{"compound": "InGaZnO4 (amorphous, quench rate = 270 K/ps)", "system": "Zn atom (bonded to 4 O; 3.94 Å from the defect) at an O vacancy (charge 0; the missing O was bonded to 1 In, 2 Ga and 1 Zn; nearest metals In at 1.2 Å, Ga at 1.7 Å, Ga at 2.3 Å, Zn at 2.6 Å and In at 3.6 Å)", "method": "HSE06 on r²SCAN geometries", "remark": "such values missed their lab check; a learned potential made the glass", "C_Q(⁶⁷Zn) [MHz]": -22.1}